DFT results

| crystal | symmetry | system | functional | mean bond length at the Ga site for 12-fold coordination [Å] |
|---|---|---|---|---|
| ordered Ag$_2$In$_{0.5}$Ga$_{0.5}$ | Amm2 | 1:1 superlattice | DFT-r2SCAN | 2.939 |
| Zr4In2AlGa | Cmmm | 2 + 2 superlattice | DFT-r2SCAN | 3.074 |
| ordered Ta$_3$Al$_{0.5}$Ga$_{0.5}$ | Amm2 | 1:1 superlattice | DFT-r2SCAN | 2.914 |